gaseous BMe2(NiPr2) (name: (diisopropylamino)dimethylborane) was studied in r²SCAN-D4//ωB97X-D3(BJ) (remark: not checked against measurements), where its adiabatic IP equals 7.55 eV.
gaseous Fe(CO)3(thf) (name: tricarbonyl(tetrahydrofuran)iron) was studied in ωB97M-V//ωB97X-D3(BJ) (remark: not checked against measurements; a ground state's spin is unsure), where its adiabatic IP equals 5.82 eV.
Within B2GP-PLYP-D3(BJ)//ωB97X-D3(BJ), gaseous AsMe2(NiPr2) (name: (diisopropylamino)dimethylarsine) (remark: not checked against measurements; the ion is at best metastable) is found to have an adiabatic IP of 7.06 eV.
gaseous CrO2H(OiPr) (name: hydrido(isopropoxo)dioxochromium) was studied in CCSD(T)//ωB97X-D3(BJ) (remark: not checked against measurements; a large triples correction; spin-contaminated), where its adiabatic ionization energy (rearranged cation) equals 7.82 eV.
gaseous SnCl3(NSi2H6) (name: trichloro(disilylamido)tin) was studied in CCSD(T)//ωB97X-D3(BJ) (remark: not checked against measurements; the ion is at best metastable), where its adiabatic IP equals 9.46 eV.
gaseous Zr(OMe)4(NHMe2) (name: (dimethylamine)tetramethoxozirconium) was studied in ωB97M-V//ωB97X-D3(BJ) (remark: not checked against measurements; DFT may falsely share the charge between the ion's pieces), where its IE_ad (cation made up of loosely associated fragments) equals 7.77 eV.
gaseous dmap (name: 1-dimethylamino-2-propoxyl radical) was studied in PBE0-D3(BJ)//ωB97X-D3(BJ) (remark: not checked against measurements), where its adiabatic ionization energy (rearranged cation) equals 4.46 eV.